Calculations on antimony substituted for silicon at the (103)[010] symmetrical tilt grain boundary in C11b-structured MoSi₂ (solute coverage of one atom per 0.99 nm²) with GGA-PBEsol (remark: not checked against measurements) yield a segregation energy from a substitutional site in bulk MoSi2 (negative if bound) (most stable site) of -0.07 eV.